Simulation summary

Calculations on monoclinic Rb2AuAgS2 (C2/m, monoclinic) with DFT (LDA) (remark: doubtful: it includes the strain energy of another functional's geometry) yield a formation energy per atom of -0.70 eV per atom.
With r2SCAN+D3(BJ), we obtain for tetragonal RbKSn2Sb2 (P4mm, tetragonal) a formation energy per atom of -0.28 eV per atom.
Calculations on trigonal Ni2AgGa2 (P-3m1, trigonal) with DFT (LDA) yield a formation energy per atom of -0.18 eV per atom.
Calculations on Cs2KRbSeS (I212121) with r2SCAN+rVV10+SOC (remark: doubtful: it includes the strain energy of another functional's geometry) yield a formation energy per atom of -1.26 eV per atom.
With DFT-r2SCAN, we obtain for rhombohedral Ba2Mg3Si (R-3m, rhombohedral) a formation energy per atom of -0.14 eV per atom.
With r2SCAN+D3(BJ)-ATM, we obtain for triclinic BaSr3N4Cl2 (P1, triclinic) a formation energy per atom of -1.45 eV per atom.
With DFT-r2SCAN, we obtain for monoclinic Zr2CoNi (P21/m, monoclinic) a formation energy per atom of -0.34 eV per atom.
Calculations on tetragonal CaPtN (P42/mmc, tetragonal) with optB88-vdW yield a formation energy per atom of -0.90 eV per atom.
Calculations on monoclinic Rb2ThSnS4 (P2/m, monoclinic) with DFT-r2SCAN yield a formation energy per atom of -1.58 eV per atom.
Calculations on monoclinic Zr2CrMn2Fe (C2/m, monoclinic) with rVV10 (remark: doubtful: it includes the strain energy of another functional's geometry) yield a formation energy per atom of -0.17 eV per atom.
With DFT-r2SCAN, we obtain for trigonal MgRu2ZnGa2 (P-3m1, trigonal) a formation energy per atom of -0.21 eV per atom.
Calculations on orthorhombic NbW2Si6 (C222, orthorhombic) with PET-OMat-S (machine-learned potential) yield a formation energy per atom of -0.36 eV per atom.
With RPA@PBEsol, we obtain for cubic TiNbMoPt (F-43m, cubic) (remark: doubtful: it includes the strain energy of another functional's geometry) a formation energy per atom of -0.43 eV per atom.
With rMS-RPBEl, we obtain for Sn2PtS4Se2 (C2/m) (remark: doubtful: it includes the strain energy of another functional's geometry) a formation energy per atom of -0.32 eV per atom.
Calculations on orthorhombic Ga2AlNSb2 (Imm2, orthorhombic) with PET-OMat-S (machine-learned potential) yield a formation energy per atom of -0.13 eV per atom.
With DFT-r2SCAN, we obtain for monoclinic Cu2HgSiSTe3 (Cm, monoclinic) a formation energy per atom of -0.22 eV per atom.
Calculations on trigonal ZnHgSeTe (P3m1, trigonal) with DFT-PBEsol yield a formation energy per atom of -0.31 eV per atom.
Calculations on Sr4O2I3Br (Cm) with DFT (LDA) (remark: doubtful: it includes the strain energy of another functional's geometry) yield a formation energy per atom of -2.56 eV per atom.
Calculations on cubic LaYRuPd (F-43m, cubic) with DFT-r2SCAN yield a formation energy per atom of -0.51 eV per atom.
Calculations on AlGaNP (P1) with rVV10 yield a formation energy per atom of -0.50 eV per atom.
Calculations on orthorhombic SrBr2 (Pnma, orthorhombic) with DFT-HSE06 yield a formation energy per atom of -2.38 eV per atom. In the lab, SrBr2 (P4/n) shows a formation enthalpy of -716.4 kJ/mol (298 K).
Calculations on rhombohedral La4Ga2Al (R-3m, rhombohedral) with SevenNet-0 (machine-learned potential) yield a formation energy per atom of -0.43 eV per atom.
With r2SCAN+D3(BJ), we obtain for tetragonal CdMgZn2Te4 (I-4, tetragonal) a formation energy per atom of -0.65 eV per atom.
With PET-MAD-S 1.6 (machine-learned potential), we obtain for trigonal In2CCl2 (P-3m1, trigonal) a formation energy per atom of -0.29 eV per atom.
Calculations on tetragonal CsScO2 (P4/nmm, tetragonal) with vdW-DF-cx yield a formation energy per atom of -3.01 eV per atom.
With optB88-vdW, we obtain for Li5Pd (P-62m) a formation energy per atom of -0.23 eV per atom.
With DFT-HSE06, we obtain for trigonal Cd3Mg3S5Te (P3m1, trigonal) (remark: doubtful: it includes the strain energy of another functional's geometry) a formation energy per atom of -1.08 eV per atom.
Calculations on orthorhombic NbWMo4 (Cmmm, orthorhombic) with DFT-HSE06 yield a formation energy per atom of -0.08 eV per atom.
With WC, we obtain for orthorhombic NiB (Pnma, orthorhombic) (remark: doubtful: it includes the strain energy of another functional's geometry) a formation energy per atom of -0.27 eV per atom. When NiB (orthorhombic, Cmcm) is measured, the formation enthalpy is -46.4 kJ/mol (298 K).
Calculations on rhombohedral Pb2ZnSnTe4 (R-3m, rhombohedral) with DFT-PBEsol yield a formation energy per atom of -0.27 eV per atom.
With mBEEF, we obtain for trigonal Ta2NbTi3C3 (P3m1, trigonal) (remark: doubtful: it includes the strain energy of another functional's geometry) a formation energy per atom of -0.61 eV per atom.
Calculations on KPbIrH6 (F-43m) with DFT-PBEsol yield a formation energy per atom of -0.19 eV per atom.